{"formula": "Cs2KAg2F7", "sg": "I4/mmm", "xc": "DFT (r2SCAN)", "⟨V_Bader⟩(Cs) [Å3]": 34.2, "⟨V_Bader⟩(K) [Å3]": 20.0, "⟨V_Bader⟩(Ag) [Å3]": 14.2, "⟨V_Bader⟩(F) [Å3]": 15.0}